First-principles data

At the r²SCAN level, N trapped at a vacancy of W in WSi2 (space group I4/mmm) (N next to 4 Si) shows a Bader charge of N of -2.37 e and a Bader volume of N of 12.5 Å³.
According to r2SCAN on r2SCAN+rVV10 geometries, an N atom (in C8H24N4Ta; bonded to 2 C and Ta; one of 2 alike) of reacted Ta(NMe2)5 (split into C8H24N4Ta (on Ni and Si) and C2H6N (on Ni and Si)) on clean NiSi(010) (Pnma setting, b the shortest axis) (surface coverage 0.44 nm⁻²) (remark: the thin slab distorts; the surface is metastable, as it has a lower form; other products may be lower; a charge-transfer final state, so the main line may lie higher) has a Bader charge of N (with the core hole, counting its charge) of -1.18 e and an adsorbate's gain of Bader electrons with the core hole (which overstates the charge transfer) of 0.74.